First-principles data

Ca2BiI in R-3m, no. 166
functional: evGW0@PBEsol
calculated smallest valence-to-conduction band gap at the same k-point: 1.844 eV

CsLiZrF6 in P312, +3% biaxial strain in the (0001) plane, other dimensions held
functional: GW (G0W0@r2SCAN)
calculated smallest valence-to-conduction band gap at the same k-point: 10.72 eV

C13H12N2O2 in P-1, no. 2, (001)-plane biaxial strain: +2.4%
functional: GW (G0W0@r2SCAN)
calculated smallest valence-to-conduction band gap at the same k-point: 5.347 eV

ordered KFeAl0.5Ga0.5H6 in C2, no. 5, (001)-plane biaxial strain: +3%
functional: HSE06
calculated smallest valence-to-conduction band gap at the same k-point: 3.509 eV